Simulation summary

[r²SCAN+D3(BJ)-ATM] magnesium fluoride (MgF₂), thin (110)-oriented layer, about 10 Å thick: conduction band minimum below the vacuum level = 2.4 eV
[GGA-PBEsol] CsAsH2 in Cm, (010) surface, 8.9 Å film: conduction band minimum below the vacuum level = 1.6 eV
[r²SCAN] (001)-oriented scheelite-type europium(II) molybdate surface, 11.5 Å film: conduction band minimum below the vacuum level = 3.7 eV
[r²SCAN+rVV10] ScGeBiTe₄ in R3m, #160, 2D sheet, 1 layer (remark: doubtful): conduction band minimum below the vacuum level = 5.0 eV
[LDA] phosphorus (P) in P3̄m1, #164, 2D sheet, 3 layers: conduction band minimum below the vacuum level = 5.1 eV
[LDA] tungsten difluoride dioxide (WO₂F₂) in Cc, #9, 2D sheet, 1 layer: conduction band minimum below the vacuum level = 6.9 eV
[r²SCAN+rVV10] (010)-oriented Na₃SbCo₂O₆ surface in C2/m, #12, 13.6 Å film: conduction band minimum below the vacuum level = 2.6 eV
[HISS] (010)-oriented Ga₃Al₂P₄Sb surface in Cm, #8, 3.9 Å film: conduction band minimum below the vacuum level = 3.5 eV
[mTASK] InSe3 in P1, sheet, 1 layer (remark: doubtful): conduction band minimum below the vacuum level = 3.3 eV
[HSE06] SiN2 in Pa-3, (001) surface, 11.1 Å film: conduction band minimum below the vacuum level = 1.9 eV
[HSE12s] potassium rhodium fluoride (KRhF₆) in R3̄, #148, (112̄0) facet, 11.2 Å film: conduction band minimum below the vacuum level = 8.2 eV
[HSEsol] LaSeO3F in P-1, (100) surface, 9.2 Å film: conduction band minimum below the vacuum level = 2.1 eV